Computed values

Within HSE06 with a spin-orbit shift, a bilayer with Bi2Te3 on top of GeH (remark: unreliable, as it has next to no gap) is found to have a calculated band gap of GeH of 1.952 eV and a calculated band gap of Bi2Te3 of 0.439 eV.
a bilayer with PbBi2Te4 on top of HfS2 was studied in HSE06 with a spin-orbit shift, where its calculated band gap of HfS2 equals 2.007 eV and its calculated band gap of PbBi2Te4 equals 0.449 eV.
a bilayer with MoSi2N4 on top of PbI2 was studied in HSE06 with a spin-orbit shift, where its calculated band gap of PbI2 equals 2.450 eV and its calculated band gap of MoSi2N4 equals 2.396 eV.
Within HSE06 with a spin-orbit shift, WSSe on PbI2 is found to have a calculated band gap of PbI2 of 2.450 eV and a calculated band gap of WSSe of 1.904 eV.
Within HSE06 with a spin-orbit shift, PbBi2Te4 on Bi2Te3 is found to have a calculated band gap of Bi2Te3 of 0.439 eV and a calculated band gap of PbBi2Te4 of 0.449 eV.
a bilayer with BiBrTe on top of arsenene was studied in HSE06 with a spin-orbit shift, where its calculated band gap of arsenene equals 2.117 eV and its calculated band gap of BiBrTe equals 1.226 eV.
Within HSE06 with a spin-orbit shift, BiClTe on HfS3 is found to have a calculated band gap of HfS3 of 1.937 eV and a calculated band gap of BiClTe of 1.337 eV.
Within HSE06 with a spin-orbit shift, a bilayer with BiBrTe on top of In2Se3-tet is found to have a calculated band gap of In2Se3-tet of 1.504 eV and a calculated band gap of BiBrTe of 1.226 eV.
Within HSE06 with a spin-orbit shift, a bilayer with GeBi2Te4 on top of SnS is found to have a calculated band gap of SnS of 2.126 eV and a calculated band gap of GeBi2Te4 of 0.532 eV.
BiITe on BiI3 was studied in HSE06 with a spin-orbit shift, where its calculated band gap of BiI3 equals 2.035 eV and its calculated band gap of BiITe equals 0.974 eV.
GaS on BiBrTe was studied in HSE06 with a spin-orbit shift, where its calculated band gap of BiBrTe equals 1.226 eV and its calculated band gap of GaS equals 3.297 eV.
a bilayer with HfS3 on top of BiOI was studied in HSE06 with a spin-orbit shift, where its calculated band gap of BiOI equals 1.938 eV and its calculated band gap of HfS3 equals 1.937 eV.